Computed values

With r²SCAN, we obtain for a Si dangling bond (backed by two O and one Si) with added NH2 near the interface of SiO2 on Si0.75Ge0.25(110) strained to Si (1.4 angstroms inside the SiO2 (amorphous) from interface 1) (remark: one site in one model; shallow levels aren't counted; a lower structure may be missing) a stable charge from the valence band maximum to the conduction band minimum of Si0.75Ge0.25 of 0.00 e.